DFT results

Cd incorporated on the Hg sublattice in tetragonal AgHg2GaTe4 in I-42m (1 in 8) was studied in PBEsol, where its substitution energy equals -0.4 eV.
monoclinic Ga8Al2N4As3P3 in Pm was studied in r2SCAN, where its formation energy from the elements equals -0.3 eV atom⁻¹.
Sb incorporated on the In sublattice in cubic Pd3In in Pm-3m (1 in 8) was studied in r2SCAN+D3(BJ)-ATM, where its D(E) averaged from about 0.4 eV below to about 0.4 eV above EF equals 0.659 states/eV per atom.
tetragonal TiIrCoAl in P4mm was studied in PBEsol (remark: without LO-TO splitting), where its highest-frequency Γ mode without LO–TO splitting equals 416 cm-1.
tetragonal IrCoGa2(110) surface in P4/mmm (8.3 Å film) was studied in PET-OMat-S (machine-learned potential), where its surface energy equals 1.2 J m-2.
Within HSEsol, a slab cut parallel to the (100) plane of BaPt2Zn4 (about 8 Å thick (on the ordered crystal's own axes), with Cd for the outermost Zn) is found to have a D(E) averaged from about 0.2 eV below to about 0.2 eV above EF of 0.301 states/eV per atom.
The (110) surface of AgCu2 in I4/mmm (5.7 Å film) was studied in PBEsol, where its surface energy equals 1.4 J m-2.
Within r2SCAN+rVV10, Cd incorporated on the Cu sublattice (site 2 of 3) in tetragonal CoNi3Cu4 in P4mm (1 in 16) is found to have a D(E) averaged from about 0.4 eV below to about 0.4 eV above EF of 0.640 states/eV per atom, a spin polarization near EF of -52.21 %, a total spin moment ms of the cell of 14.46 μB and a maximum site-projected spin moment of 2.005 μB.